Calculated properties

Compound & Method & Remark & Reaction energy for separately adsorbed reactants and products [eV] \\
\hline
the reaction CCHC(CC)CHCHCC* → CCHCCHCHCC* + C2* on Ru(0001) & r2SCAN+rVV10//rev-vdW-DF2 & not checked against measurements & 0.03 \\